DFT results

Co2Be11 in #217, spin-orbit: if heavy by r²SCAN => r2SCAN electron-phonon resistivity at room temperature in the lowest-resistivity direction, including any SOC correction 33.83 μΩ-cm, r2SCAN electrical resistivity anisotropy ratio (max/min, including any SOC correction) 1.00, r2SCAN Ziman electron-phonon resistivity at 77 K, SOC-corrected where applicable 2.53 μΩ-cm, temperature coefficient of the phonon-limited resistivity at room temperature 0.461 % per K, Drude relaxation time at room temperature (r2SCAN, with any spin-orbit correction) 11.1 fs, unscreened free-carrier plasma energy (r2SCAN meta-GGA, any SOC correction included) 3.61 eV
CaRh2Si2 in #139, spin-orbit: if heavy by r²SCAN => r2SCAN electron-phonon resistivity at room temperature in the lowest-resistivity direction, including any SOC correction 8.04 μΩ-cm, r2SCAN electrical resistivity anisotropy ratio (max/min, including any SOC correction) 1.63, r2SCAN Ziman electron-phonon resistivity at 77 K, SOC-corrected where applicable 1.10 μΩ-cm, temperature coefficient of the phonon-limited resistivity at room temperature (r2SCAN, with any spin-orbit correction) 0.402 % per K, Drude relaxation time at room temperature (r2SCAN, with any spin-orbit correction) 21.4 fs, unscreened free-carrier plasma energy (r2SCAN meta-GGA, any SOC correction included) 4.60 eV
Ti3Mo4C7 in #166, spin-orbit: if heavy by r²SCAN => r2SCAN electron-phonon resistivity at room temperature in the lowest-resistivity direction, including any SOC correction 28.34 μΩ-cm, r2SCAN electrical resistivity anisotropy ratio (max/min, including any SOC correction) 2.19, r2SCAN Ziman electron-phonon resistivity at 77 K, SOC-corrected where applicable 1.75 μΩ-cm, temperature coefficient of the phonon-limited resistivity at room temperature 0.511 % per K, Drude relaxation time at room temperature (r2SCAN, with any spin-orbit correction) 25.9 fs, unscreened free-carrier plasma energy (r2SCAN meta-GGA, any SOC correction included) 2.34 eV
Co4AlSi6P in #215, spin-orbit: if heavy by r²SCAN => r2SCAN electron-phonon resistivity at room temperature in the lowest-resistivity direction, including any SOC correction 13.63 μΩ-cm, r2SCAN electrical resistivity anisotropy ratio (max/min, including any SOC correction) 1.00, r2SCAN Ziman electron-phonon resistivity at 77 K, SOC-corrected where applicable 1.39 μΩ-cm, temperature coefficient of the phonon-limited resistivity at room temperature (r2SCAN, with any spin-orbit correction) 0.404 % per K, Drude relaxation time at room temperature (r2SCAN, with any spin-orbit correction) 10.4 fs, unscreened free-carrier plasma energy (r2SCAN meta-GGA, any SOC correction included) 5.88 eV
LiMg2Ga in #225, spin-orbit: if heavy by r²SCAN => r2SCAN electron-phonon resistivity at room temperature in the lowest-resistivity direction, including any SOC correction 26.31 μΩ-cm, r2SCAN electrical resistivity anisotropy ratio (max/min, including any SOC correction) 1.00, r2SCAN Ziman electron-phonon resistivity at 77 K, SOC-corrected where applicable 4.30 μΩ-cm, temperature coefficient of the phonon-limited resistivity at room temperature (r2SCAN, with any spin-orbit correction) 0.364 % per K, Drude relaxation time at room temperature (r2SCAN, with any spin-orbit correction) 13.0 fs, unscreened free-carrier plasma energy (r2SCAN meta-GGA, any SOC correction included) 3.78 eV
Sc2CoGa2Al10 in #123, spin-orbit: if heavy by r²SCAN => r2SCAN electron-phonon resistivity at room temperature in the lowest-resistivity direction, including any SOC correction 9.45 μΩ-cm, r2SCAN electrical resistivity anisotropy ratio (max/min, including any SOC correction) 4.55, r2SCAN Ziman electron-phonon resistivity at 77 K, SOC-corrected where applicable 1.40 μΩ-cm, temperature coefficient of the phonon-limited resistivity at room temperature (r2SCAN, with any spin-orbit correction) 0.389 % per K, Drude relaxation time at room temperature (r2SCAN, with any spin-orbit correction) 13.1 fs, unscreened free-carrier plasma energy (r2SCAN meta-GGA, any SOC correction included) 5.41 eV
Cu3Si2 in #166 by r²SCAN => r2SCAN electron-phonon resistivity at room temperature in the lowest-resistivity direction, including any SOC correction 8.66 μΩ-cm
NbCuGaAl in #47, spin-orbit: if heavy by r²SCAN => r2SCAN electron-phonon resistivity at room temperature in the lowest-resistivity direction, including any SOC correction 7.61 μΩ-cm, r2SCAN electrical resistivity anisotropy ratio (max/min, including any SOC correction) 1.08, r2SCAN Ziman electron-phonon resistivity at 77 K, SOC-corrected where applicable 0.95 μΩ-cm, temperature coefficient of the phonon-limited resistivity at room temperature (r2SCAN, with any spin-orbit correction) 0.381 % per K, Drude relaxation time at room temperature (r2SCAN, with any spin-orbit correction) 26.3 fs, unscreened free-carrier plasma energy (r2SCAN meta-GGA, any SOC correction included) 4.84 eV
Fe4GeSi3 in Im-3m, spin-orbit: if heavy by r²SCAN => r2SCAN electron-phonon resistivity at room temperature in the lowest-resistivity direction, including any SOC correction 7.30 μΩ-cm, r2SCAN electrical resistivity anisotropy ratio (max/min, including any SOC correction) 1.00, r2SCAN Ziman electron-phonon resistivity at 77 K, SOC-corrected where applicable 1.12 μΩ-cm, temperature coefficient of the phonon-limited resistivity at room temperature (r2SCAN, with any spin-orbit correction) 0.375 % per K, Drude relaxation time at room temperature (r2SCAN, with any spin-orbit correction) 75.9 fs, unscreened free-carrier plasma energy (r2SCAN meta-GGA, any SOC correction included) 2.97 eV
TiMoN2 in #59, spin-orbit: if heavy by r²SCAN => r2SCAN electron-phonon resistivity at room temperature in the lowest-resistivity direction, including any SOC correction 22.37 μΩ-cm, r2SCAN electrical resistivity anisotropy ratio (max/min, including any SOC correction) 1.33, r2SCAN Ziman electron-phonon resistivity at 77 K, SOC-corrected where applicable 1.55 μΩ-cm, temperature coefficient of the phonon-limited resistivity at room temperature (r2SCAN, with any spin-orbit correction) 0.475 % per K, Drude relaxation time at room temperature (r2SCAN, with any spin-orbit correction) 34.8 fs, unscreened free-carrier plasma energy (r2SCAN meta-GGA, any SOC correction included) 2.30 eV
Ca3AsSe in #156, spin-orbit: if heavy by r²SCAN => r2SCAN electron-phonon resistivity at room temperature in the lowest-resistivity direction, including any SOC correction 106.10 μΩ-cm, r2SCAN electrical resistivity anisotropy ratio (max/min, including any SOC correction) 15.14, r2SCAN Ziman electron-phonon resistivity at 77 K, SOC-corrected where applicable 32.15 μΩ-cm, temperature coefficient of the phonon-limited resistivity at room temperature (r2SCAN, with any spin-orbit correction) 0.345 % per K, Drude relaxation time at room temperature (r2SCAN, with any spin-orbit correction) 11.9 fs, unscreened free-carrier plasma energy (r2SCAN meta-GGA, any SOC correction included) 1.63 eV
Ti2AlGe3 in #38, spin-orbit: if heavy by r²SCAN => r2SCAN electron-phonon resistivity at room temperature in the lowest-resistivity direction, including any SOC correction 13.92 μΩ-cm, r2SCAN electrical resistivity anisotropy ratio (max/min, including any SOC correction) 2.88, electron-phonon resistivity at 77 K in the Ziman approximation 2.54 μΩ-cm, temperature coefficient of the phonon-limited resistivity at room temperature (r2SCAN, with any spin-orbit correction) 0.389 % per K, Drude relaxation time at room temperature (r2SCAN, with any spin-orbit correction) 21.2 fs, unscreened free-carrier plasma energy (r2SCAN meta-GGA, any SOC correction included) 3.15 eV
skutterudite-type NiP3, spin-orbit: if heavy by r²SCAN => r2SCAN electron-phonon resistivity at room temperature in the lowest-resistivity direction, including any SOC correction 65.44 μΩ-cm, r2SCAN electrical resistivity anisotropy ratio (max/min, including any SOC correction) 1.00, electron-phonon resistivity at 77 K in the Ziman approximation 4.01 μΩ-cm, temperature coefficient of the phonon-limited resistivity at room temperature (r2SCAN, with any spin-orbit correction) 0.446 % per K, Drude relaxation time at room temperature (r2SCAN, with any spin-orbit correction) 10.1 fs, unscreened free-carrier plasma energy (r2SCAN meta-GGA, any SOC correction included) 2.72 eV
RuRhAl2 in #225, spin-orbit: if heavy by r²SCAN => r2SCAN electron-phonon resistivity at room temperature in the lowest-resistivity direction, including any SOC correction 2.72 μΩ-cm, r2SCAN electrical resistivity anisotropy ratio (max/min, including any SOC correction) 1.00, r2SCAN Ziman electron-phonon resistivity at 77 K, SOC-corrected where applicable 0.28 μΩ-cm, temperature coefficient of the phonon-limited resistivity at room temperature (r2SCAN, with any spin-orbit correction) 0.398 % per K, Drude relaxation time at room temperature (r2SCAN, with any spin-orbit correction) 43.1 fs, unscreened free-carrier plasma energy (r2SCAN meta-GGA, any SOC correction included) 6.46 eV
C49 ZrSi2, spin-orbit: if heavy by r²SCAN => r2SCAN electron-phonon resistivity at room temperature in the lowest-resistivity direction, including any SOC correction 12.50 μΩ-cm, r2SCAN electrical resistivity anisotropy ratio (max/min, including any SOC correction) 2.79, r2SCAN Ziman electron-phonon resistivity at 77 K, SOC-corrected where applicable 1.39 μΩ-cm, temperature coefficient of the phonon-limited resistivity at room temperature (r2SCAN, with any spin-orbit correction) 0.411 % per K, Drude scattering time τ at room temperature 20.5 fs, r2SCAN plasma frequency 3.74 eV
V2AlC MAX phase in P63/mmc, spin-orbit: if heavy by r²SCAN => r2SCAN electron-phonon resistivity at room temperature in the lowest-resistivity direction, including any SOC correction 13.79 μΩ-cm, r2SCAN electrical resistivity anisotropy ratio (max/min, including any SOC correction) 4.44, r2SCAN Ziman electron-phonon resistivity at 77 K, SOC-corrected where applicable 1.08 μΩ-cm, temperature coefficient of the phonon-limited resistivity at room temperature (r2SCAN, with any spin-orbit correction) 0.458 % per K, Drude relaxation time at room temperature (r2SCAN, with any spin-orbit correction) 15.6 fs, unscreened free-carrier plasma energy (r2SCAN meta-GGA, any SOC correction included) 4.11 eV
MgBeBN in #194 by r²SCAN => r2SCAN electron-phonon resistivity at room temperature in the lowest-resistivity direction, including any SOC correction 34.20 μΩ-cm
Sc3B4S in R-3m, spin-orbit: if heavy by r²SCAN => r2SCAN electron-phonon resistivity at room temperature in the lowest-resistivity direction, including any SOC correction 18.33 μΩ-cm, r2SCAN electrical resistivity anisotropy ratio (max/min, including any SOC correction) 1.29, r2SCAN Ziman electron-phonon resistivity at 77 K, SOC-corrected where applicable 0.74 μΩ-cm, temperature coefficient of the phonon-limited resistivity at room temperature 0.513 % per K, Drude relaxation time at room temperature (r2SCAN, with any spin-orbit correction) 15.3 fs, unscreened free-carrier plasma energy (r2SCAN meta-GGA, any SOC correction included) 4.02 eV
ZrNi2Al4Si in I4/mmm, spin-orbit: if heavy by r²SCAN => r2SCAN electron-phonon resistivity at room temperature in the lowest-resistivity direction, including any SOC correction 13.03 μΩ-cm, r2SCAN electrical resistivity anisotropy ratio (max/min, including any SOC correction) 2.57, electron-phonon resistivity at 77 K in the Ziman approximation 2.08 μΩ-cm, temperature coefficient of the phonon-limited resistivity at room temperature (r2SCAN, with any spin-orbit correction) 0.379 % per K, Drude relaxation time at room temperature (r2SCAN, with any spin-orbit correction) 13.2 fs, unscreened free-carrier plasma energy (r2SCAN meta-GGA, any SOC correction included) 4.76 eV
Sc2MgB4N in #166, spin-orbit: if heavy by r²SCAN => r2SCAN electron-phonon resistivity at room temperature in the lowest-resistivity direction, including any SOC correction 13.54 μΩ-cm, r2SCAN electrical resistivity anisotropy ratio (max/min, including any SOC correction) 2.15, r2SCAN Ziman electron-phonon resistivity at 77 K, SOC-corrected where applicable 0.50 μΩ-cm, temperature coefficient of the phonon-limited resistivity at room temperature 0.556 % per K, Drude relaxation time at room temperature (r2SCAN, with any spin-orbit correction) 23.4 fs, unscreened free-carrier plasma energy (r2SCAN meta-GGA, any SOC correction included) 3.56 eV
Zr4BeB7 in #187, spin-orbit: if heavy by r²SCAN => r2SCAN electron-phonon resistivity at room temperature in the lowest-resistivity direction, including any SOC correction 9.05 μΩ-cm, r2SCAN electrical resistivity anisotropy ratio (max/min, including any SOC correction) 1.31, r2SCAN Ziman electron-phonon resistivity at 77 K, SOC-corrected where applicable 0.51 μΩ-cm, temperature coefficient of the phonon-limited resistivity at room temperature 0.505 % per K, Drude relaxation time at room temperature (r2SCAN, with any spin-orbit correction) 23.2 fs, unscreened free-carrier plasma energy (r2SCAN meta-GGA, any SOC correction included) 4.63 eV
ScTi2B6 in #166, spin-orbit: if heavy by r²SCAN => r2SCAN electron-phonon resistivity at room temperature in the lowest-resistivity direction, including any SOC correction 6.80 μΩ-cm, r2SCAN electrical resistivity anisotropy ratio (max/min, including any SOC correction) 1.17, r2SCAN Ziman electron-phonon resistivity at 77 K, SOC-corrected where applicable 0.19 μΩ-cm, temperature coefficient of the phonon-limited resistivity at room temperature (r2SCAN, with any spin-orbit correction) 0.543 % per K, Drude relaxation time at room temperature (r2SCAN, with any spin-orbit correction) 27.1 fs, unscreened free-carrier plasma energy (r2SCAN meta-GGA, any SOC correction included) 5.02 eV
Pd3B2 in #167, spin-orbit: if heavy by r²SCAN => r2SCAN electron-phonon resistivity at room temperature in the lowest-resistivity direction, including any SOC correction 16.24 μΩ-cm, r2SCAN electrical resistivity anisotropy ratio (max/min, including any SOC correction) 1.05, r2SCAN Ziman electron-phonon resistivity at 77 K, SOC-corrected where applicable 2.65 μΩ-cm, temperature coefficient of the phonon-limited resistivity at room temperature (r2SCAN, with any spin-orbit correction) 0.385 % per K, Drude scattering time τ at room temperature 15.5 fs, r2SCAN plasma frequency 4.37 eV
Ca4ScN3 in #166, spin-orbit: if heavy by r²SCAN => r2SCAN electron-phonon resistivity at room temperature in the lowest-resistivity direction, including any SOC correction 5.09 μΩ-cm, r2SCAN electrical resistivity anisotropy ratio (max/min, including any SOC correction) 131.62, r2SCAN Ziman electron-phonon resistivity at 77 K, SOC-corrected where applicable 0.64 μΩ-cm, temperature coefficient of the phonon-limited resistivity at room temperature (r2SCAN, with any spin-orbit correction) 0.422 % per K, Drude relaxation time at room temperature (r2SCAN, with any spin-orbit correction) 90.3 fs, unscreened free-carrier plasma energy (r2SCAN meta-GGA, any SOC correction included) 2.67 eV
LiTi4N4 in #87, spin-orbit: if heavy by r²SCAN => r2SCAN electron-phonon resistivity at room temperature in the lowest-resistivity direction, including any SOC correction 13.22 μΩ-cm, r2SCAN electrical resistivity anisotropy ratio (max/min, including any SOC correction) 2.32, r2SCAN Ziman electron-phonon resistivity at 77 K, SOC-corrected where applicable 0.86 μΩ-cm, temperature coefficient of the phonon-limited resistivity at room temperature (r2SCAN, with any spin-orbit correction) 0.498 % per K, Drude relaxation time at room temperature (r2SCAN, with any spin-orbit correction) 11.5 fs, unscreened free-carrier plasma energy (r2SCAN meta-GGA, any SOC correction included) 4.48 eV
Sc2ZrN3 in #139 by r²SCAN => r2SCAN electron-phonon resistivity at room temperature in the lowest-resistivity direction, including any SOC correction 11.06 μΩ-cm
ScTi2Ru3 in Cmmm by r²SCAN => r2SCAN electron-phonon resistivity at room temperature in the lowest-resistivity direction, including any SOC correction 3.79 μΩ-cm
Cr3Tc2C4 in R3m by r²SCAN => r2SCAN electron-phonon resistivity at room temperature in the lowest-resistivity direction, including any SOC correction 14.96 μΩ-cm
Na2NiBeGa4As3 in #160, spin-orbit: if heavy by r²SCAN => r2SCAN electron-phonon resistivity at room temperature in the lowest-resistivity direction, including any SOC correction 18.84 μΩ-cm, r2SCAN electrical resistivity anisotropy ratio (max/min, including any SOC correction) 636.75, r2SCAN Ziman electron-phonon resistivity at 77 K, SOC-corrected where applicable 4.38 μΩ-cm, temperature coefficient of the phonon-limited resistivity at room temperature (r2SCAN, with any spin-orbit correction) 0.364 % per K, Drude relaxation time at room temperature (r2SCAN, with any spin-orbit correction) 19.7 fs, unscreened free-carrier plasma energy (r2SCAN meta-GGA, any SOC correction included) 2.97 eV
NiCu4Zn4 in #139, spin-orbit: if heavy by r²SCAN => r2SCAN electron-phonon resistivity at room temperature in the lowest-resistivity direction, including any SOC correction 4.57 μΩ-cm, r2SCAN electrical resistivity anisotropy ratio (max/min, including any SOC correction) 1.14, electron-phonon resistivity at 77 K in the Ziman approximation 0.85 μΩ-cm, temperature coefficient of the phonon-limited resistivity at room temperature (r2SCAN, with any spin-orbit correction) 0.356 % per K, Drude relaxation time at room temperature (r2SCAN, with any spin-orbit correction) 14.7 fs, unscreened free-carrier plasma energy (r2SCAN meta-GGA, any SOC correction included) 8.18 eV
MoCrC2 in P-6m2, spin-orbit: if heavy by r²SCAN => r2SCAN electron-phonon resistivity at room temperature in the lowest-resistivity direction, including any SOC correction 9.24 μΩ-cm, r2SCAN electrical resistivity anisotropy ratio (max/min, including any SOC correction) 2.06, r2SCAN Ziman electron-phonon resistivity at 77 K, SOC-corrected where applicable 0.35 μΩ-cm, temperature coefficient of the phonon-limited resistivity at room temperature (r2SCAN, with any spin-orbit correction) 0.553 % per K, Drude relaxation time at room temperature (r2SCAN, with any spin-orbit correction) 29.0 fs, unscreened free-carrier plasma energy (r2SCAN meta-GGA, any SOC correction included) 3.89 eV
Nb4As3Se in #187, spin-orbit: if heavy by r²SCAN => r2SCAN electron-phonon resistivity at room temperature in the lowest-resistivity direction, including any SOC correction 18.80 μΩ-cm, r2SCAN electrical resistivity anisotropy ratio (max/min, including any SOC correction) 1.55, r2SCAN Ziman electron-phonon resistivity at 77 K, SOC-corrected where applicable 3.02 μΩ-cm, temperature coefficient of the phonon-limited resistivity at room temperature (r2SCAN, with any spin-orbit correction) 0.377 % per K, Drude relaxation time at room temperature (r2SCAN, with any spin-orbit correction) 22.2 fs, unscreened free-carrier plasma energy (r2SCAN meta-GGA, any SOC correction included) 3.00 eV